alpha-Al2O3 (R-3c), F–Hf complex (FO–HfAl), charge -1, spin 1/2, about C1 symmetry, nucleus: O with 4 Al at 1.86 to 1.98 Å, 3.28 Å from the atom with the most spin
functional: r2SCAN on HSE06 geometries
remark: in a test radical the isotropic part was over 25% off the all-electron value
isotropic ¹⁷O hyperfine constant A_iso: -8.81 MHz
anisotropic ¹⁷O hyperfine coupling constant b (A∥ = a + 2b): -1.64 MHz

ferroelectric orthorhombic HfO2, Sr–Sr complex (SrHf–SrHf), charge -1, spin 1/2, about C1 symmetry, nucleus: O with 1 O at 1.46 Å, 2 Hf at 2.08 to 2.56 Å and 2 Sr at 2.38 to 2.51 Å, part of the defect, 3.41 Å from the atom with the most spin
functional: hybrid DFT (HSE06)
remark: the electron may be partly the host's own
isotropic ¹⁷O hyperfine constant A_iso: 0.12 MHz
anisotropic ¹⁷O hyperfine coupling constant b (A∥ = a + 2b): -0.19 MHz
CQ(¹⁷O): -19.3 MHz
η: 0.25
site spin magnetisation (Voronoi-cell integration): 0.000 electrons

monoclinic ZrO2, Ca–Cl complex (CaZr–ClO), charge -2, spin 1/2, on the O site with 3 Zr at a mean 2.09 Å, about C1 symmetry, nucleus: O with 4 Zr at 2.13 to 2.23 Å, 2.16 Å from the atom with the most spin
functional: PBEsol on HSE06 geometries
isotropic ¹⁷O hyperfine constant A_iso: 1.00 MHz
anisotropic ¹⁷O hyperfine coupling constant b (A∥ = a + 2b): -2.47 MHz
CQ(¹⁷O): -0.92 MHz
site spin magnetisation (Voronoi-cell integration): 0.035 electrons